First-principles data

## zincblende InP (F-43m), P<sub>In</sub>–P<sub>In</sub>, charge +1, spin 1/2, about C1 symmetry, nucleus: P with 3 P at 2.18 to 2.26 Å, part of the defect, 2.63 Å from the atom with the most spin
HSE results
remark: this charge is never the stable one; the isotropic part lacks core polarization
isotropic component of the phosphorus-31 hyperfine tensor: 1731 MHz
anisotropic part of the ³¹P hyperfine tensor, (A∥ − a<sub>iso</sub>)/2: 65.2 MHz

## zincblende GaP (F-43m), N<sub>P</sub>–S<sub>P</sub>, charge 0, spin 1/2, about Cs symmetry, nucleus: P with 4 Ga at 2.35 to 2.43 Å, 2.43 Å from the atom with the most spin, mean of 2 alike
DD-PBE0 on HSE06 geometries results
remark: this charge is never the stable one; the isotropic part lacks core polarization
isotropic component of the phosphorus-31 hyperfine tensor: 102 MHz
anisotropic part of the ³¹P hyperfine tensor, (A∥ − a<sub>iso</sub>)/2: 11.0 MHz